Calculated properties

Formula & Space group & Case & Theory & Remark & Result \\
\hline
ordered Hf0.5Zr0.5O2 & Pc & S atom occupying an O lattice site, on the O sublattice with 2 Hf and 1 Zr neighbours, average bond length 2.11 Å, total magnetization 1 μB for q = +3 and 0 μB for q = +2, in a metastable structure at q = +2 & DD-r²SCAN & one charge is never the lowest (negative U); such values missed their lab check & spectral width of the emission at T = 0 K (e⁻ capture, initial q = +3) 0.67 eV \\
a-InGaZnO (In:Ga:Zn = 2:3:1) & - & O atom (bonded to 3 Ga at 1.82 to 1.96 Å), defect-free, melt-quenched sample 5 & LAK on r²SCAN geometries & such values missed their lab check; a learned potential made the glass & ¹⁷O NMR quadrupolar coupling parameter C_Q 3.96 MHz \\
bare Al(111) & - & ordered monolayer of the carboxylic acid C8H8O2 (R-COOH → RCOO* + ½ H2, R = benzyl), 4.15 molecules per nm², 2 per cell & BEEF-vdW on rev-vdW-DF2 geometries & not checked against measurements; a thicker slab binds a little more weakly & energy of reaction per attached molecule starting from the unfunctionalised substrate and the gas (negative if downhill) -1.76 eV \\
zinc-blende gallium(III) arsenide & - & O–B complex (O_As–B_Ga), charge 0, spin 1/2, about C3v symmetry, nucleus: Ga with 4 As at 2.46 Å, 7.62 Å from the atom with the most spin, mean of 3 alike & PBEsol on HSE06 geometries & this charge is never the stable one & atomic spin population (Voronoi partitioning) 0.006 electrons \\